Simulation summary

Crystal & Space group & Case & Theory & Calculated bandgap energy [eV] \\
\hline
CaMg$_5$La$_4$ & P4/mmm & - & HSE & 0.0 \\
Zr$_2$PdAl$_2$ & P4/mbm & (100)-oriented surface, film thickness 9.7 Å & HSE & 0.0 \\